compound & space group & system & theory & remark & net magnetization [μB/atom] \\
\hline
orthorhombic Ba$_{4}$NiAgO$_{8}$ (barium nickel silver oxide) & Cmmm & - & DFT-LDA & - & 0.05 \\
monoclinic C$_{4}$H$_{16}$Cl$_{4}$FeN$_{2}$ & P2$_{1}$/c & at 1.5 GPa & LDA+U & - & 0.15 \\
cubic Eu$_{2}$AuGe (europium gold germanide) & Fm-3m & +0.75% [001]/[110] shear strain & DFT (PBEsol) & - & 3.35 \\
tetragonal ordered Cr$_{2}$In$_{0.5}$Ga$_{0.5}$ & P4/nmm & - & DFT (PBEsol) & doubtful & 0.05 \\
NiVO4 & P2/c & - & DFT (PBEsol) & - & 0.16 \\
tetragonal Ti-Co compound Ti$_{5}$Co$_{3}$ & P4/mmm & - & r2SCAN meta-GGA & - & 0.24 \\
tetragonal Nb-Ru-Fe compound NbRu$_{2}$Fe & P4/mmm & - & DFT (PBEsol) & - & 1.02 \\
tetragonal ErCoC (erbium cobalt carbide) & P4$_{2}$/mmc & - & DFT (PBEsol) & - & 1.06 \\
rhombohedral Ca$_{2}$MgRhO$_{6}$ (calcium magnesium rhodium oxide) & R-3 & - & v2-sregTM & - & 0.29 \\
rhombohedral CoSnO$_{3}$ (cobalt tin oxide) & R-3 & under uniaxial strain of -1% in the [0001] direction & DFT (PBEsol) & - & 0.60 \\
monoclinic Mg-Rh-Ni compound MgRh$_{6}$Ni & C2/m & - & OFR2 & - & 0.14 \\
rhombohedral SrBiFeNbO$_{6}$ & R3 & (0001) in-plane biaxial strain of -2.25% & r2SCAN meta-GGA & - & 0.40 \\
Ba2RuZnO6 & Fm-3m & - & HSE06 hybrid DFT & not the ground state & 0.20 \\
cubic Ti-Fe-In compound TiFe$_{4}$In & F-43m & - & AM05 & doubtful & 1.12 \\
monoclinic ScMnCl$_{5}$ (scandium manganese chloride) & C2/c & parallel magnetic moments & LDA+U & doubtful: it relaxed to a cell whose proportions differ from the given one's by over 8% & 0.71 \\
orthorhombic Mo-Co-Pt-Al compound MoCo$_{5}$PtAl & Amm2 & - & DFT-LDA & - & 0.31 \\
orthorhombic NiV$_{2}$O$_{6}$ (nickel vanadium oxide) & Cmmm & same cell size and shape as NiTa$_{2}$O$_{6}$ & HSE06 hybrid DFT & - & 0.22 \\
LaSm3N4 & Pm-3m & -3.6% uniaxial strain along [110], other dimensions held & HSE06 hybrid DFT & - & 1.88 \\
tetragonal Ba$_{2}$Fe$_{2}$O$_{5}$ (barium iron oxide) & P4/mmm & parallel magnetic moments & PBEsol+U & - & 1.06 \\
BaOsSbO6 & P312 & - & DFT (PBEsol) & - & 0.30 \\
trigonal LaIrCoO$_{6}$ (lanthanum iridium cobalt oxide) & P312 & at 2 GPa & BLYP & - & 0.29 \\
tetragonal MgMnSi (magnesium manganese silicide) & P4/nmm & - & DFT-LDA & - & 0.56 \\
tetragonal CaFeSb$_{2}$ (calcium iron antimonide) & P4/nmm & - & optB86b-vdW+SOC & - & 0.00 \\
trigonal SnTaVS$_{6}$ (tin tantalum vanadium sulfide) & P312 & - & HSE12s & - & 0.22 \\
BaSrTiRuO6 & F-43m & +3% uniaxial strain along [111] & r2SCAN+D3(BJ) & - & 0.20 \\
antifluorite K2ReCl6 & Fm-3m & +3% uniaxial strain along [001] & r2SCAN meta-GGA & not the ground state & 0.33 \\
orthorhombic Co-Sn-Al compound Co$_{6}$Sn$_{5}$Al & Cmmm & - & r2SCAN+rVV10 & - & 0.45 \\
trigonal Ag-Ni-Sn compound Ag$_{7}$Ni$_{2}$Sn$_{3}$ & P3m1 & - & r2SCAN meta-GGA & - & 0.03 \\
LaCo4Si & Cmmm & - & DFT (PBEsol) & - & 0.49 \\
tetragonal U$_{2}$BiN$_{2}$ (uranium bismuth nitride) & I4/mmm & (001) in-plane biaxial strain of +1.6% & DFT (PBEsol) & - & 0.60 \\
orthorhombic Gd-Pb compound Gd$_{3}$Pb$_{7}$ & Cmmm & - & DFT (PBEsol) & - & 2.10 \\
tetragonal Co-Rh compound CoRh$_{4}$ & I4/m & - & DFT (PBEsol) & - & 0.38 \\